First-principles data

DFT-r2SCAN predicts that monoclinic Ag3SiF7 (Cm, No. 8) has an energy separation between the two highest valence bands of 0.06 eV.
DFT-r2SCAN predicts that BaHf(PO4)2 (P-3m1) has an energy separation between the two highest valence bands of 0.00 eV.
DFT-r2SCAN gives tetragonal tungsten bronze K2LaTa5O15 an energy separation between the two highest valence bands of 0.00 eV.
DFT-r2SCAN predicts that hexagonal CaSO4 (P6222, No. 180) has an energy separation between the two highest valence bands of 0.13 eV.
r2SCAN+rVV10 predicts that triclinic C13H10F3NO2 (P-1, No. 2) has an energy separation between the two highest valence bands of 0.10 eV.
r2SCAN+rVV10 gives monoclinic Ba3SbAs (P21/c, No. 14) an energy separation between the two highest valence bands of 0.00 eV.
r2SCAN+rVV10 predicts that monoclinic Li2In2TeSe3 (C2, No. 5) has an energy separation between the two highest valence bands of 0.10 eV.
DFT-r2SCAN predicts that orthorhombic KLiHfO3 (Cmcm, No. 63) has an energy separation between the two highest valence bands of 0.00 eV.
DFT-r2SCAN predicts that rhombohedral ScNbNi2Sn2 (R3m, No. 160) has an energy separation between the two highest valence bands of 0.00 eV.
DFT-r2SCAN predicts that cubic Ba4Ga6O12S (I-43m, No. 217) has an energy separation between the two highest valence bands of 0.00 eV.
DFT-r2SCAN gives monoclinic K6Cd2O5 (Cm, No. 8) an energy separation between the two highest valence bands of 0.11 eV.
r2SCAN+rVV10 gives C7H6N6O6 (P-1) an energy separation between the two highest valence bands of 0.01 eV.
DFT-r2SCAN predicts that antifluorite Ca2Sn has an energy separation between the two highest valence bands of 0.00 eV.
DFT-r2SCAN predicts that trigonal La3Al2RhO9 (P-3m1, No. 164) has an energy separation between the two highest valence bands of 0.00 eV.
r2SCAN+rVV10 predicts that RbYCuBr5 (C2/c) has an energy separation between the two highest valence bands of 0.00 eV.
r2SCAN+rVV10 gives monoclinic AgCdInS3 (Cm, No. 8) an energy separation between the two highest valence bands of 0.38 eV.
r2SCAN+rVV10 gives triclinic CsTiSeS2 (P-1, No. 2) an energy separation between the two highest valence bands of 0.31 eV.
r2SCAN+rVV10 gives monoclinic C2H7O8PSr (P21/c, No. 14) an energy separation between the two highest valence bands of 0.00 eV.
DFT-r2SCAN predicts that monoclinic RbK2AlF6 (P21/c, No. 14) has an energy separation between the two highest valence bands of 0.00 eV.
DFT-r2SCAN predicts that AlVO4-type AlPO4 has an energy separation between the two highest valence bands of 0.00 eV.
r2SCAN+rVV10 predicts that cubic Fr2LiPmI6 (Fm-3m, No. 225) has an energy separation between the two highest valence bands of 0.00 eV.
r2SCAN+rVV10 predicts that beta-K2SO4-type Cs2ZnCl4 has an energy separation between the two highest valence bands of 0.00 eV.
DFT-r2SCAN gives monoclinic Cs2AgF3 (C2/c, No. 15) an energy separation between the two highest valence bands of 0.00 eV.
r2SCAN+rVV10 predicts that triclinic AgIBr (P-1, No. 2) has an energy separation between the two highest valence bands of 0.36 eV.
DFT-r2SCAN gives ZrTiO4 (P1) an energy separation between the two highest valence bands of 0.08 eV.
DFT-r2SCAN gives trigonal Ca3Mg2Cu2As4 (P-3m1, No. 164) an energy separation between the two highest valence bands of 0.00 eV.
DFT-r2SCAN predicts that La2Te4O11 (C2/c) has an energy separation between the two highest valence bands of 0.13 eV.
r2SCAN+rVV10 gives monoclinic Cs3NdPm2Te6 (C2/m, No. 12) an energy separation between the two highest valence bands of 0.00 eV.
DFT-r2SCAN gives tetragonal Cs3(SeO4)F (I4/mcm, No. 140) an energy separation between the two highest valence bands of 0.00 eV.
r2SCAN+rVV10 predicts that monoclinic C8H13NO2 (P21, No. 4) has an energy separation between the two highest valence bands of 0.01 eV.
r2SCAN+rVV10 predicts that C8H16Cl5NbO2 (P-1) has an energy separation between the two highest valence bands of 0.01 eV.
r2SCAN+rVV10 gives triclinic C7H13InO2 (P-1, No. 2) an energy separation between the two highest valence bands of 0.15 eV.